DFT results

clean Cu(111), surface Cu atom (bonded to 9 Cu, and to Mo of the adsorbate; 0.1 Å below the adsorbate-free surface's top heavy atom; one of 2 alike) beside the adsorbed product of the step MoCl3* → MoCl2* + Cl* (earlier: MoCl5 dissociates at its bond to Cl, then the fragment gives Cl to the face), θ = 1.14 nm⁻² / r2SCAN on r2SCAN+rVV10 geometries (remark: the product may have lower forms) / net Bader charge of the copper atom in the ground state -0.13 e / q_Bader(Cu) with the core hole (hole charge included) 0.36 e / range (max − min) of Cu 2p3/2 shifts over like atoms in the initial-state approximation 0.09 eV
TiO2 anatase, (101) layer biaxially strained by -1%, C2/m space group / DFT-LDA (remark: not checked against measurements) / calculated E_gap 2.11 eV
antiparallel bilayer of ZrS2 on GaSe midway between AbbA BaC and AbbA CbA stacking, site letters run upward, cations lowercase and anions uppercase, layers constrained to equal in-plane lattice constants / rev-vdW-DF2 (remark: not checked against measurements) / out-of-plane potential difference (top minus bottom, in vacuum) -89.4 mV
monoclinic HfO2 in P21/c, N on O's site, on the O site with 3 Hf neighbours at a mean 2.08 Å, net spin 1 μB at charge +4 and 0 μB at charge +3, in a metastable form at charge +4 / r2SCAN meta-GGA (remark: it has rearranged away from the named sites; one charge is never the lowest (negative U); such barriers missed their lab check, and real ones can be far lower) / classical e⁻ capture barrier (CCD curve crossing, q_initial = +4) 2.04 eV
freestanding monolayer h-BN with Na substituted at the B site / HSE06 hybrid DFT (remark: a lower bound, as the guest's own compounds aren't counted; not checked against measurements) / E_form of the neutral defect, B-rich, Na reference: bcc bulk 7.61 eV / E_form of the neutral defect, N-rich, Na reference: bcc bulk 4.94 eV
NiCl2(10-14) slab, reaction Ni(acac)* + Cl* → Ni vacancy + NiCl(acac)(g) at a top Ni atom (originally bonded to 5 Cl), simulation cell with a 1.44 nm² cross-section parallel to the surface / rev-vdW-DF2//r2SCAN+rVV10 (remark: not checked against measurements) / desorption energy of the volatile etch product 2.31 eV
CH3NH2* → CH3NH* + H* on the Si-terminated tetragonal MoSi2(112) surface / optB88-vdW//rev-vdW-DF2 (remark: the same calculation in rev-vdW-DF2 missed its lab check) / transition-state energy relative to the adsorbed reactant 0.92 eV / TS energy vs. gas-phase reactant -0.32 eV
the gas-phase dissociative ionization e⁻ + Mn(iPr-amd) → Mn + iPr-amd⁺ (rearranged) + 2 e⁻, iPr-amd: N,N'-diisopropylacetamidinato / B2GP-PLYP-D3(BJ)//ωB97X-D3(BJ) (remark: not checked against measurements) / minimum energy thermochemically required for the reaction at 0 K 8.22 eV
Sc-doped, O-deficient tetragonal HfO2 (P42/nmc) with Sc on 6.25% of cation sites and compensating vacancies on 1.56% of O sites, cell and ions relaxed to zero stress, single Hf30Sc2O63 SQS cell / r2SCAN+rVV10 / volumetric mass density 10.209 g/cm3 / effective polar optical phonon frequency 160 cm-1
aqueous-phase breaking of the Si-H bond of Si(OH)3-H by the F⁻ ion, extra explicit waters: 3, etchant: 1 M, mechanism: associative / PBE0-D3(BJ)/SMD//B3LYP-D4 (remark: this method missed its lab check; the change with temperature is unreliable) / log10 k (Eyring, per bond, k in s⁻¹, 80 °C, 1 M etchant) 1.4
0.5 ML O(3-fold hollow)/Mo(110)-(2×1), N atom (bonded to C and N, and to Mo of the surface) of intact adsorbed 1,2,4-triazole, θ = 0.89 nm⁻² / PBEsol ΔSCF on r2SCAN+rVV10 geometries (remark: not checked against measurements) / core-level N 1s binding-energy shift (relative to N bonded to C and N in gaseous triazole, after adding the adsorbate-free surface's work function) -0.40 eV
wurtzite GaN alloyed with Y at 16.7% of the cation sites, (0001) film, equibiaxial strain 0%, one SQS realization (Ga40Y8N48), single polarization domain / DFT-LDA (remark: the same calculation in r2SCAN+rVV10 missed its lab check) / effective thin-film piezoelectric coefficient d33,f (substrate-clamped, along the surface normal) 5.03 pm/V
MgO in Fm-3m, N_O, charge state q = 0, spin S = 1/2, defect density 1×10²⁰ cm⁻³ / PBEsol (partly with r2SCAN force constants) + T-matrix and Boltzmann transport (remark: the same calculation in r2SCAN missed its lab check; leaves out scattering by the defect's spin or reorientation; the change in the bonds probably reaches beyond the atoms calculated; sensitive to a small gap between the defect's levels) / thermal conductivity (lattice part, 200 K) 67.9 W/m-K / thermal conductivity (lattice part, 400 K) 34.2 W/m-K / thermal conductivity (lattice part, 600 K) 22.0 W/m-K
a-InGaZnO4 (low density, 5.24 g/cc), Zn atom (bonded to 4 O; 3.21 Å from the defect) at interstitial H (charge -1; as H on metal; nearest metals Ga at 1.6 Å, Zn at 1.8 Å, Ga at 3.0 Å, Zn at 3.2 Å and Ga at 3.3 Å) / HSE06 on r2SCAN geometries (remark: such values missed their lab check; a learned potential made the glass; usually not the lowest form at this charge) / ⁶⁷Zn C_Q -11.0 MHz
bare α-Al2O3(0001), recoil ejection of O from the surface, kick along the outward normal to the O atom, which has 3 O-Al bonds to the surface and lies 0.14 Å below the highest atom, 1.37 nm² cell at 0 K, one trajectory after a recoil of 14.14 eV / r2SCAN molecular dynamics / attractive force drawing O back to the surface after 4.19 fs 3.92 eV/Å / attractive force drawing O back to the surface after 8.7 fs 5.16 eV/Å / attractive force drawing O back to the surface after 12.9 fs 5.08 eV/Å / attractive force drawing O back to the surface after 18.65 fs 3.16 eV/Å / attractive force drawing O back to the surface after 25.05 fs 2.11 eV/Å / attractive force drawing O back to the surface after 32 fs 1.96 eV/Å
clean Ru(0001) vs. SiOCH modelled as methylated a-SiO2 with 2.8 Si-CH3/nm² and 1.4 OH/nm², initial uptake of tricarbonyl(trimethylenemethane)ruthenium after the inhibitor trimethoxy(propyl)silane (100 Pa; a full layer wherever it stays), 10 Pa precursor partial pressure / transition-state theory on optB88-vdW//r2SCAN+rVV10 (no better than guessing on published processes) (remark: r2SCAN+rVV10 missed its lab check on sticking probabilities; first steps on ideal surfaces, not a film's selectivity; one patch of a glass that a learned potential made; the slab may have a lower form; this approach missed its lab check on selectivity; uptake on Ru(0001) may be too high; uptake on SiOCH may be too low) / log10[uptake rate on Ru(0001) / uptake rate on SiOCH] at 150 °C 0.3